Calculated properties

Task: estimate the harmonic transition-state theory on RPBE//rev-vdW-DF2 result for CH$_2$CC* + O* → CHCC* + OH* on Ir(211).
Answer: lg(k$_f$/s⁻¹) at 200 °C, site-normalised, unit coverages -7.4, lg(k$_f$/s⁻¹) at 300 °C, site-normalised, unit coverages -3.7, lg(k$_f$/s⁻¹) at 400 °C, site-normalised, unit coverages -1.2 and log10(k$_{rev}$/s⁻¹) at 300 °C, per site at unit coverages 1.1

Task: estimate the harmonic transition-state theory on rev-vdW-DF2 result for the reaction MoCp2Cl2* + Al* → MoCp2Cl* + AlCl* on Mo(110) (remark: this method missed its lab check on barriers; further bonds break past the saddle).
Answer: lg(k$_f$/s⁻¹) at 200 °C, site-normalised, unit coverages 12.3, lg(k$_f$/s⁻¹) at 300 °C, site-normalised, unit coverages 12.5, lg(k$_f$/s⁻¹) at 400 °C, site-normalised, unit coverages 12.6 and log10(k$_{rev}$/s⁻¹) at 300 °C, per site at unit coverages -13.7

Task: estimate the harmonic transition-state theory on RPBE//rev-vdW-DF2 result for the loss of one Cl atom from adsorbed AlHCl$_2$ to the Al/Co-terminated CoAl(110) surface, leaving AlHCl* and Cl*.
Answer: 200 °C forward rate constant, log10(k/s⁻¹) 10.4, 300 °C forward rate constant, log10(k/s⁻¹) 10.7, 400 °C forward rate constant, log10(k/s⁻¹) 11.0, log10(k$_{rev}$/s⁻¹) at 300 °C, per site at unit coverages 9.5 and log₁₀ of the surface reaction probability per collision from the gas phase at 300 °C 0.0

Task: estimate the harmonic transition-state theory on RPBE//rev-vdW-DF2 result for CHCHCCH(ads) → CHCHCC(ads) + H(ads) on the Ru(10-15) surface.
Answer: 200 °C forward rate constant, log10(k/s⁻¹) 9.6, 300 °C forward rate constant, log10(k/s⁻¹) 10.3, 400 °C forward rate constant, log10(k/s⁻¹) 10.7 and log10(k$_{rev}$/s⁻¹) at 300 °C, per site at unit coverages 6.2

Task: estimate the harmonic transition-state theory on r²SCAN+rVV10//rev-vdW-DF2 result for the reaction TaNBr4* + H* → TaNBr3* + HBr* on N-terminated ε-TaN(10-11) (remark: the same calculation in rev-vdW-DF2 missed its lab check on barriers; close to its periodic image, so may depend on the cell's size; the barrier may be far too high, as the path may not begin at the reactant's lowest pose; only an estimate, as no saddle converged).
Answer: lg(k$_f$/s⁻¹) at 200 °C, site-normalised, unit coverages -24.6, lg(k$_f$/s⁻¹) at 300 °C, site-normalised, unit coverages -18.0, lg(k$_f$/s⁻¹) at 400 °C, site-normalised, unit coverages -13.4 and log10(k$_{rev}$/s⁻¹) at 300 °C, per site at unit coverages -5.8

Q: What does harmonic transition-state theory on RPBE//rev-vdW-DF2 give for the reaction Me-amd* → CH3CNCH3* + CH3N* on Al-terminated RuAl(100) (Me-amd: N,N'-dimethylacetamidinate)?
A: The 200 °C forward rate constant, log10(k/s⁻¹) is -1.6, the 300 °C forward rate constant, log10(k/s⁻¹) is 0.9, the 400 °C forward rate constant, log10(k/s⁻¹) is 2.6 and the log10(k$_{rev}$/s⁻¹) at 300 °C, per site at unit coverages is 6.4.

Q: What does harmonic transition-state theory on RPBE//rev-vdW-DF2 give for CH$_2$CCHC* dissociation into CH$_2$CCC* + H* on ScSi(010) (Sc/Si termination, c < a < b setting)?
A: The 200 °C forward rate constant, log10(k/s⁻¹) is 0.9, the 300 °C forward rate constant, log10(k/s⁻¹) is 3.0, the 400 °C forward rate constant, log10(k/s⁻¹) is 4.5 and the log10(k$_{rev}$/s⁻¹) at 300 °C, per site at unit coverages is 4.1.

Q: What does harmonic transition-state theory on r²SCAN+rVV10//rev-vdW-DF2 give for the reaction CO* → C* + O* on Si-terminated tetragonal WSi2(112) (remark: the same calculation in rev-vdW-DF2 missed its lab check on barriers; the surface itself rearranges)?
A: The 200 °C forward rate constant, log10(k/s⁻¹) is 4.6, the 300 °C forward rate constant, log10(k/s⁻¹) is 5.9, the 400 °C forward rate constant, log10(k/s⁻¹) is 6.8, the log10(k$_{rev}$/s⁻¹) at 300 °C, per site at unit coverages is -1.6 and the log₁₀ of the surface reaction probability per collision from the gas phase at 300 °C is -3.4.

Task: estimate the harmonic transition-state theory on rev-vdW-DF2 result for BH$_2$(ads) → BH(ads) + H(ads) on the Rh(111) surface (remark: this method missed its lab check on barriers).
Answer: 200 °C forward rate constant, log10(k/s⁻¹) 13.0, 300 °C forward rate constant, log10(k/s⁻¹) 13.1, 400 °C forward rate constant, log10(k/s⁻¹) 13.1 and log10(k$_{rev}$/s⁻¹) at 300 °C, per site at unit coverages 11.3

Task: estimate the harmonic transition-state theory on r²SCAN+rVV10//rev-vdW-DF2 result for the reaction C2H2* → 2 CH* on Si-terminated C54-TiSi2(111) (remark: the same calculation in rev-vdW-DF2 missed its lab check on barriers).
Answer: 200 °C forward rate constant, log10(k/s⁻¹) 0.2, 300 °C forward rate constant, log10(k/s⁻¹) 2.5, 400 °C forward rate constant, log10(k/s⁻¹) 4.1, log10(k$_{rev}$/s⁻¹) at 300 °C, per site at unit coverages 3.0 and log₁₀ of the surface reaction probability per collision from the gas phase at 300 °C 0.0

Task: estimate the harmonic transition-state theory on optB88-vdW//rev-vdW-DF2 result for the reaction CH2N* → HCN* + H* on Al/Ni-terminated NiAl(110) (remark: the same calculation in rev-vdW-DF2 missed its lab check on barriers).
Answer: 200 °C forward rate constant, log10(k/s⁻¹) 0.5, 300 °C forward rate constant, log10(k/s⁻¹) 2.7, 400 °C forward rate constant, log10(k/s⁻¹) 4.3 and log10(k$_{rev}$/s⁻¹) at 300 °C, per site at unit coverages 6.0

Task: estimate the harmonic transition-state theory on optB88-vdW//rev-vdW-DF2 result for the reaction N2* → 2 N* on Co/Si-terminated CoSi(100) (remark: the same calculation in rev-vdW-DF2 missed its lab check on barriers).
Answer: 200 °C forward rate constant, log10(k/s⁻¹) -15.5, 300 °C forward rate constant, log10(k/s⁻¹) -10.8, 400 °C forward rate constant, log10(k/s⁻¹) -7.4, log10(k$_{rev}$/s⁻¹) at 300 °C, per site at unit coverages -2.9 and log₁₀ of the surface reaction probability per collision from the gas phase at 300 °C -18.0

Task: estimate the harmonic transition-state theory on optB88-vdW//rev-vdW-DF2 result for the reaction CH2N* → CH2* + N* on Al/Sc-terminated Al3Sc(111) (remark: the same calculation in rev-vdW-DF2 missed its lab check on barriers).
Answer: 200 °C forward rate constant, log10(k/s⁻¹) 2.4, 300 °C forward rate constant, log10(k/s⁻¹) 4.2, 400 °C forward rate constant, log10(k/s⁻¹) 5.5 and log10(k$_{rev}$/s⁻¹) at 300 °C, per site at unit coverages -3.1

Task: estimate the harmonic transition-state theory on RPBE//rev-vdW-DF2 result for the reaction Si3H8* + Cl* → SiH3SiH2SiH2* + HCl* on Si-terminated IrSi(011) (axes b < a < c) (remark: only an estimate, as no saddle converged; further bonds break past the saddle).
Answer: lg(k$_f$/s⁻¹) at 200 °C, site-normalised, unit coverages 6.4, lg(k$_f$/s⁻¹) at 300 °C, site-normalised, unit coverages 7.4 and lg(k$_f$/s⁻¹) at 400 °C, site-normalised, unit coverages 8.0

Q: What does harmonic transition-state theory on RPBE//rev-vdW-DF2 give for the reaction TaH2Cp2* → TaHCp2* + H* on Si-terminated TaSi2(10-12) (remark: the barrier may be too low, as DFT didn't follow the whole path; the barrier may be far too high, as the path may not begin at the reactant's lowest pose)?
A: The 200 °C forward rate constant, log10(k/s⁻¹) is 5.1, the 300 °C forward rate constant, log10(k/s⁻¹) is 6.6, the 400 °C forward rate constant, log10(k/s⁻¹) is 7.6 and the log10(k$_{rev}$/s⁻¹) at 300 °C, per site at unit coverages is 7.6.

Q: What does harmonic transition-state theory on r²SCAN+rVV10//rev-vdW-DF2 give for the surface reaction CHOH_ads → CH_ads + OH_ads at the Co/Si-terminated (110) surface of CoSi$_2$ (remark: the same calculation in rev-vdW-DF2 missed its lab check on barriers)?
A: The 200 °C forward rate constant, log10(k/s⁻¹) is 6.8, the 300 °C forward rate constant, log10(k/s⁻¹) is 7.8, the 400 °C forward rate constant, log10(k/s⁻¹) is 8.5 and the log10(k$_{rev}$/s⁻¹) at 300 °C, per site at unit coverages is -6.2.

Task: estimate the harmonic transition-state theory on rev-vdW-DF2 result for ring scission of cyclo[CCCCHCHCH]* giving the open chain CCHCHCHCC* on Al-terminated Al$_3$Ti(110) (remark: this method missed its lab check on barriers; the saddle has no imaginary mode on a rigid slab).
Answer: 200 °C forward rate constant, log10(k/s⁻¹) 0.6, 300 °C forward rate constant, log10(k/s⁻¹) 2.8, 400 °C forward rate constant, log10(k/s⁻¹) 4.3 and log10 k$_b$(300 °C) in s⁻¹, backward reaction 7.3

Task: estimate the harmonic transition-state theory on rev-vdW-DF2 result for the reaction CH2* → CH* + H* on N/Ti-terminated TiN(100) (remark: this method missed its lab check on barriers).
Answer: 200 °C forward rate constant, log10(k/s⁻¹) 2.9, 300 °C forward rate constant, log10(k/s⁻¹) 4.6, 400 °C forward rate constant, log10(k/s⁻¹) 5.8 and log10(k$_{rev}$/s⁻¹) at 300 °C, per site at unit coverages 10.2

Q: What does harmonic transition-state theory on rev-vdW-DF2 give for the decomposition step of surface-bound cyclic C(CHCH$_2$)CHCHCHCH to cyclic C(CHCH)CHCHCHCH plus adsorbed H on Ni(111) (remark: this method missed its lab check on barriers)?
A: The 200 °C forward rate constant, log10(k/s⁻¹) is 7.7, the 300 °C forward rate constant, log10(k/s⁻¹) is 8.6, the 400 °C forward rate constant, log10(k/s⁻¹) is 9.2 and the log10(k$_{rev}$/s⁻¹) at 300 °C, per site at unit coverages is 7.8.

Q: What does harmonic transition-state theory on optB88-vdW//rev-vdW-DF2 give for the reaction WH(Cp)* → W(Cp)* + H* on W(110) (remark: the same calculation in rev-vdW-DF2 missed its lab check on barriers)?
A: The 200 °C forward rate constant, log10(k/s⁻¹) is 8.3, the 300 °C forward rate constant, log10(k/s⁻¹) is 9.2, the 400 °C forward rate constant, log10(k/s⁻¹) is 9.8 and the log10(k$_{rev}$/s⁻¹) at 300 °C, per site at unit coverages is 10.6.

Task: estimate the harmonic transition-state theory on RPBE//rev-vdW-DF2 result for the reaction SiH2F* → SiH2* + F* on Si-terminated NiSi2(111).
Answer: 200 °C forward rate constant, log10(k/s⁻¹) 2.4, 300 °C forward rate constant, log10(k/s⁻¹) 4.1, 400 °C forward rate constant, log10(k/s⁻¹) 5.2 and log10(k$_{rev}$/s⁻¹) at 300 °C, per site at unit coverages 4.0

Q: What does harmonic transition-state theory on rev-vdW-DF2 give for the loss of one F atom from adsorbed AlHF to the Al/Rh-terminated RhAl(110) surface, leaving AlH* and F* (remark: this method missed its lab check on barriers; a bond is so stretched that an adsorbate may be little more than its pieces)?
A: The 200 °C forward rate constant, log10(k/s⁻¹) is -2.5, the 300 °C forward rate constant, log10(k/s⁻¹) is 0.1 and the 400 °C forward rate constant, log10(k/s⁻¹) is 2.0.

Task: estimate the harmonic transition-state theory on RPBE//rev-vdW-DF2 result for the elementary step Al(CH$_3$)$_3$Br* → Al(CH$_3$)$_3$* + Br* on the Al-terminated (110) surface of γ-TiAl (remark: only an estimate, as no saddle converged).
Answer: 200 °C forward rate constant, log10(k/s⁻¹) 9.1, 300 °C forward rate constant, log10(k/s⁻¹) 9.8, 400 °C forward rate constant, log10(k/s⁻¹) 10.3 and log10(k$_{rev}$/s⁻¹) at 300 °C, per site at unit coverages 10.1

Task: estimate the harmonic transition-state theory on optB88-vdW//rev-vdW-DF2 result for the dissociation of adsorbed CH$_3$OH into adsorbed CH$_2$OH and adsorbed H on the Ru/Si-terminated (110) surface of CsCl-type RuSi (remark: the same calculation in rev-vdW-DF2 missed its lab check on barriers).
Answer: 200 °C forward rate constant, log10(k/s⁻¹) 1.2, 300 °C forward rate constant, log10(k/s⁻¹) 3.2, 400 °C forward rate constant, log10(k/s⁻¹) 4.7, log10(k$_{rev}$/s⁻¹) at 300 °C, per site at unit coverages 8.0 and log₁₀ of the surface reaction probability per collision from the gas phase at 300 °C -8.0

Task: estimate the harmonic transition-state theory on rev-vdW-DF2 result for CH$_3$N(CH$_3$)CH$_2$C(CH$_3$)O(ads) → CH$_3$N(CH$_3$)CH$_2$C(CH$_2$)O(ads) + H(ads) on the Cu(111) surface (remark: this method missed its lab check on barriers).
Answer: 200 °C forward rate constant, log10(k/s⁻¹) 3.9, 300 °C forward rate constant, log10(k/s⁻¹) 5.3, 400 °C forward rate constant, log10(k/s⁻¹) 6.3, log10(k$_{rev}$/s⁻¹) at 300 °C, per site at unit coverages 7.5 and log₁₀ of the surface reaction probability per collision from the gas phase at 300 °C -5.6